Calculated properties

- CdZnInOF5 in Pca21: r2SCAN+rVV10 density ρ 6.14 g cm⁻³, energy above the convex hull of competing phases 33 meV/atom, cohesive energy of the solid 3.91 eV per atom
- Au1 Ga6 Y1 in #123: r²SCAN density ρ 7.65 g cm⁻³, energy above the convex hull of competing phases 48 meV/atom, cohesive energy of the solid 3.41 eV per atom, DOS(EF) 0.19 per eV per atom
- Fe1 Hg3 S4 in #25: r²SCAN density ρ 6.77 g cm⁻³, energy above the convex hull of competing phases 56 meV/atom, cohesive energy of the solid 2.49 eV per atom
- Au1 Bi2 in #164: r2SCAN+rVV10 density ρ 12.20 g cm⁻³, energy above the convex hull of competing phases 12 meV/atom, cohesive energy of the solid 2.92 eV per atom, DOS(EF) 0.45 per eV per atom
- Ge4 Sb1 Te4 in #156: r2SCAN+rVV10 density ρ 6.17 g cm⁻³, energy above the convex hull of competing phases 38 meV/atom, cohesive energy of the solid 3.27 eV per atom
- RbPrZnS3 in Cmcm: r2SCAN+rVV10 density ρ 3.97 g cm⁻³, energy above the convex hull of competing phases 31 meV/atom
- F4 Li2 Mn1 in #59: r2SCAN+U density ρ 2.80 g cm⁻³, energy above the convex hull of competing phases 103 meV/atom
- ordered Ga0.8Al0.2As in #82: r²SCAN density ρ 4.96 g cm⁻³, energy above the convex hull of competing phases 2 meV/atom, cohesive energy of the solid 3.42 eV per atom
- Ir1 Rh1 Se3 in #29: r2SCAN+rVV10 density ρ 9.72 g cm⁻³, energy above the convex hull of competing phases 19 meV/atom, cohesive energy of the solid 4.73 eV per atom
- Ge4 Se1 in #71: r²SCAN density ρ 4.89 g cm⁻³, energy above the convex hull of competing phases 26 meV/atom, cohesive energy of the solid 3.68 eV per atom, DOS(EF) 0.01 per eV per atom
- LiAlW2Si3N8 in Cm: r²SCAN density ρ 6.32 g cm⁻³, energy above the convex hull of competing phases 36 meV/atom, cohesive energy of the solid 6.03 eV per atom
- Be2ClF7 in Cc: r2SCAN+rVV10 density ρ 2.47 g cm⁻³, energy above the convex hull of competing phases 25 meV/atom, cohesive energy of the solid 3.91 eV per atom
- Cu2AuVSe4 in P-42m: r²SCAN density ρ 6.13 g cm⁻³, energy above the convex hull of competing phases 32 meV/atom, cohesive energy of the solid 3.73 eV per atom
- As2 In1 Sn2 in #166: vdW-DF3-opt2 density ρ 6.47 g cm⁻³, energy above the convex hull of competing phases 22 meV/atom, DOS(EF) 0.32 per eV per atom
- La1 O6 Sb1 Si1 in #188: r²SCAN density ρ 5.63 g cm⁻³, energy above the convex hull of competing phases 30 meV/atom, cohesive energy of the solid 5.83 eV per atom
- SnBiSb in P4/nmm: r2SCAN+rVV10 density ρ 8.21 g cm⁻³, cohesive energy of the solid 2.89 eV per atom, DOS(EF) 0.425 per eV per atom
- In2 N4 W1 in #227: r²SCAN density ρ 8.68 g cm⁻³, energy above the convex hull of competing phases 93 meV/atom, cohesive energy of the solid 4.73 eV per atom
- Cu1 Mg4 O5 in #87: r2SCAN+U density ρ 4.29 g cm⁻³, energy above the convex hull of competing phases 40 meV/atom
- O2 Sc2 Se1 in #164: r2SCAN+rVV10 density ρ 4.70 g cm⁻³, energy above the convex hull of competing phases 11 meV/atom, cohesive energy of the solid 6.64 eV per atom
- Br1 I2 Li2 Rb1 in #44: r²SCAN density ρ 3.33 g cm⁻³, energy above the convex hull of competing phases 23 meV/atom, cohesive energy of the solid 2.89 eV per atom
- Cd1 Rb2 Si1 Te4 in #5: r2SCAN+rVV10 density ρ 4.44 g cm⁻³, energy above the convex hull of competing phases 36 meV/atom, cohesive energy of the solid 2.93 eV per atom
- Be1 Ir2 Pt6 Si3 in #115: r²SCAN density ρ 15.50 g cm⁻³, energy above the convex hull of competing phases 2 meV/atom, cohesive energy of the solid 6.24 eV per atom, DOS(EF) 0.30 per eV per atom
- bismuth iridate pyrochlore: r²SCAN density ρ 11.01 g cm⁻³, cohesive energy of the solid 4.63 eV per atom, DOS(EF) 0.366 per eV per atom
- L21 Mn2TiAl: revTPSS density ρ 5.97 g cm⁻³, DOS(EF) 0.40 per eV per atom
- C4 Sc3 in #83: r²SCAN density ρ 3.54 g cm⁻³, energy above the convex hull of competing phases 49 meV/atom, cohesive energy of the solid 6.58 eV per atom, DOS(EF) 0.19 per eV per atom
- Mn3 Ni2 Zn1 in #123: r²SCAN density ρ 7.37 g cm⁻³, energy above the convex hull of competing phases -1 meV/atom, cohesive energy of the solid 3.64 eV per atom, DOS(EF) 0.37 per eV per atom
- molybdenum(VI) oxide in #40: r2SCAN+rVV10 density ρ 4.83 g cm⁻³, energy above the convex hull of competing phases 30 meV/atom, cohesive energy of the solid 5.70 eV per atom [experiment: MoO3 (rhombic, Pnma): density 4.7 g/cm³, cohesive energy 5.5367 eV per atom (0 K)]
- Pt2 Re1 in #194: r²SCAN density ρ 21.23 g cm⁻³, energy above the convex hull of competing phases 78 meV/atom, cohesive energy of the solid 6.39 eV per atom, DOS(EF) 0.88 per eV per atom
- Co2 Mg1 Mn1 O6 in #146: r2SCAN+U density ρ 5.38 g cm⁻³, energy above the convex hull of competing phases 61 meV/atom
- ordered Sr0.5Ca0.5NiH3 in #123: r²SCAN density ρ 4.56 g cm⁻³, energy above the convex hull of competing phases 18 meV/atom, cohesive energy of the solid 3.20 eV per atom, DOS(EF) 0.17 per eV per atom
- Be17 Pd2 in #187: r²SCAN density ρ 3.66 g cm⁻³, energy above the convex hull of competing phases 68 meV/atom, cohesive energy of the solid 3.96 eV per atom, DOS(EF) 0.19 per eV per atom
- As4 Ga2 Ge1 Zn1 in #121: r²SCAN density ρ 5.28 g cm⁻³, energy above the convex hull of competing phases 1 meV/atom, cohesive energy of the solid 3.14 eV per atom